First-principles data

Hf$_2$TiNb$_3$N$_6$ (P3m1) by DFT (LDA) => electronic density of states near the Fermi level (within about 0.4 eV) 0.403 states/eV per atom